First-principles data

Crystal  Space group  Theory  Formation enthalpy [eV/atom]
rhombohedral nickel manganese selenide (Ni$_3$MnSe$_8$)  R$\bar{3}$m  r2SCAN+rVV10  -0.39
orthorhombic CrNi$_5$Al$_6$ intermetallic  Cmmm  r²SCAN  -0.55